* YHf2Ru3 (P4/mmm): r²SCAN resistivity × MFP, worst axis 15.5 ×10⁻¹⁶ Ω m²
* BaMoO4 (No. 12): r²SCAN VB1–VB2 splitting 0.23 eV
* CaAu2Ge (No. 62): r²SCAN average interband ε₂ between 800 and 2500 nm 37
* K2(SH)(SeH) (No. 6): r2SCAN shifted to the HSE06 gap refractive index in the long-wavelength limit 1.72, electronic part of the relative permittivity (εel) 2.97, refractive index n (λ = 589 nm) 1.77, double refraction at long wavelengths 0.017, refractive-index anisotropy at 589 nm 0.008, νd 23